Calculated properties

As measured, TiB (orthorhombic, Pnma) has a formation enthalpy of -160.2 kJ/mol (298 K). According to r²SCAN, titanium monoboride (TiB) (Cmcm) has an E_f of -0.9 eV atom⁻¹.
According to HSE, CaAl2O(BO3)2 (R-3c) has an E_f of -3.0 eV atom⁻¹.
When Ti5Si3 (P63/mcm) is measured, the formation enthalpy is -138 kcal/mol (298 K). At the r²SCAN level, Ti5Si3 (I4/mcm) shows an E_f of -0.7 eV atom⁻¹.
At the r²SCAN level, MgIn2Se4 (R-3m) shows an E_f of -0.9 eV atom⁻¹.